compound; space group; system; theory; result
WB4; Immm; -0.75% biaxial strain in the (001) plane; PBEsol; "longest center-to-vertex distance in the B coordination polyhedron 1.929 Å; out-of-plane strain ε⊥ for the (001) orientation 0.165 %"
orthorhombic Co3FeY2B4; C222; +1.2% uniaxial strain along [001]; PBEsol; "longest center-to-vertex distance in the B coordination polyhedron 1.999 Å; average lateral strain -0.251 %"
monoclinic AlAuRu3B7; Pm; -2% biaxial strain in the (001) plane; PBEsol; "longest center-to-vertex distance in the B coordination polyhedron 2.191 Å; out-of-plane strain ε⊥ for the (001) orientation 4.028 %"
monoclinic ordered Ga0.5Al0.5BN2; Cm; -1.5% uniaxial strain along [001]; PBEsol; "longest center-to-vertex distance in the B coordination polyhedron 1.709 Å; average lateral strain 0.351 %"
WGa2B2; Imm2; -2.4% biaxial strain in the (100) plane; PBE; "longest center-to-vertex distance in the B coordination polyhedron 1.700 Å; out-of-plane strain ε⊥ for the (100) orientation 1.696 %"
monoclinic Ni2CoFeB4; Pm; -1.2% uniaxial strain along [100]; PBE; "longest center-to-vertex distance in the B coordination polyhedron 1.814 Å; average lateral strain 0.397 %"
orthorhombic CoMoB; Pnma; -; PBE; longest center-to-vertex distance in the B coordination polyhedron 2.423 Å
WCrB8; C2/m; +1.2% biaxial strain in the (001) plane; PBE; "longest center-to-vertex distance in the B coordination polyhedron 2.312 Å; out-of-plane strain ε⊥ for the (001) orientation -0.500 %"